DFT results

Within ωB97X-D3(BJ), the protolysis reaction Ti(CH3)Cl3(g) + CH3CH(CH3)OH(g) → Ti(CH3CH(CH3)O)Cl3(g) + CH4(g) is found to have a length of the newly formed Ti–O bond in the first product of 1.71 Å, a BO_Mayer(Ti–O) of the new bond in product 1 of 1.20, a Hirshfeld charge of Ti in the first product of 0.47 e, a r_H–C (new bond in product 2) of 1.10 Å and a H–C Mayer bond order in the second product (new bond) of 1.00.
Within B3LYP-D4/C-PCM, the first transition state for cleavage of the Ti–O bond in the TiO2 cluster model Ti(OH)3-OTi(OH)3 by HF2⁻ in aqueous solution (3 further explicit waters, etchant at 1 mol/L, a path on which the metal first binds the new group; at this point: Ti-F forms) is found to have a length of the Ti–O bond to the leaving group of 1.781 Å, a magnitude of the imaginary frequency ν‡ of 94 cm-1, a length of the forming Ti–F bond of 2.703 Å and an angle between the forming bond and the leaving-group bond of 79 deg.
the third transition state in the aqueous cleavage of the Ti-O bond of TiF3-OSi(OH)3 (a cluster model of a silicate of Ti) by HF (3 further explicit waters, etchant at 1 mol/L, a path on which the metal first binds the new group; at this point: Ti-O breaks) was studied in B3LYP-D4/C-PCM, where its length of the Ti–O bond to the leaving group equals 3.346 Å and its magnitude of the imaginary frequency ν‡ equals 54 cm-1.
Within B3LYP-D4/C-PCM, the third intermediate in the aqueous cleavage of the Ti-O bond of Ti(OSiH3)2(OH)-OSiH3 (a cluster model of a silicate of Ti) by H2O2 (keeping its O-O bond) (3 further explicit waters, etchant at 1 mol/L, a path on which the metal first binds the new group; at this point: with the bond whole and a new group other than water on the metal) is found to have a length of the Ti–O bond to the leaving group of 1.871 Å.
the first intermediate in the aqueous cleavage of the Ti-O bond of TiF3-OSi(OH)3 (a cluster model of a silicate of Ti) by HCl (3 further explicit waters, etchant at 1 mol/L, its parts already together, a path on which the metal first binds the new group; at this point: with the bond whole and a new group other than water on the metal) was studied in B3LYP-D4/C-PCM, where its length of the Ti–O bond to the leaving group equals 1.812 Å, its titanium–chlorine distance in the new bond equals 2.535 Å and its angle between the newly formed bond and the leaving-group bond equals 89 deg.
the fourth transition state in the aqueous cleavage of the Ti-O bond of Ti(OH)3-OTi(OH)3 (a cluster model of TiO2) by H2O2 (keeping its O-O bond) (3 further explicit waters, etchant at 1 mol/L, a path on which the metal first binds the new group; at this point: Ti-O breaks) was studied in B3LYP-D4/C-PCM, where its length of the Ti–O bond to the leaving group equals 2.832 Å and its magnitude of the imaginary frequency ν‡ equals 79 cm-1.